Calculated properties

Q: What does r2SCAN meta-GGA give for Na2PdS2 (Cmc21)?
A: The hole mass (harmonic mean over directions) is 1.706 m_e.

Task: estimate the DFT-LDA result for ZnGa2Se3Te (P1).
Answer: hole mass (harmonic mean over directions) 0.215 m_e

Task: estimate the DFT (PBEsol) result for ordered Ba0.25Sr0.75ClF (I4mm) (remark: doubtful).
Answer: hole mass (harmonic mean over directions) 1.170 m_e

Task: estimate the TASK result for Sr2AuO2F (R-3m) (remark: doubtful).
Answer: hole mass (harmonic mean over directions) 6.184 m_e

Task: estimate the v2-sregTM result for As2SSe2 (R-3m).
Answer: hole mass (harmonic mean over directions) 0.255 m_e

Q: What does BLYP give for ordered Mg0.2Cd0.2Zn0.6Te (R3m)?
A: The hole mass (harmonic mean over directions) is 0.226 m_e.

Q: What does mBEEF give for ordered Mg0.25Cd0.5Hg0.25S (I-42m)?
A: The hole mass (harmonic mean over directions) is 0.594 m_e.

Q: What does r2SCAN+D3(BJ) give for ordered Fr2KI0.5Br2.5 (Cm) (remark: doubtful)?
A: The hole mass (harmonic mean over directions) is 2.653 m_e.

Task: estimate the PBEsol+D3 result for Ba3MgO4 (P6_3/mmc).
Answer: hole mass (harmonic mean over directions) 0.765 m_e

Task: estimate the r2SCAN+D3(BJ)-ATM result for Cs2RbBi3Te2SSe3 (P1) (remark: doubtful).
Answer: hole mass (harmonic mean over directions) 0.861 m_e

Task: estimate the DFT-LDA result for ordered Ba1.5Sr0.5GeTe4 (Pm).
Answer: hole mass (harmonic mean over directions) 0.297 m_e

Task: estimate the DFT (PBEsol) result for ZnSnCl6 (R-3).
Answer: hole mass (harmonic mean over directions) 0.939 m_e, shear modulus (Hill average) 18.10 GPa, Young's modulus (Hill average) 44.97 GPa, elastic constant C11 45.47 GPa and elastic constant C12 11.36 GPa